DFT results

Task: estimate the optB88-vdW result for a two-dimensional (2D) nanosheet of SnIrS4 (P2/m) (1-layer slab).
Answer: DOS within ~0.2 eV of EF 0.902 states/eV per atom

Q: What does rev-vdW-DF2 give for PtCaP (P63/mmc)?
A: The DOS within ~0.2 eV of EF is 0.485 states/eV per atom.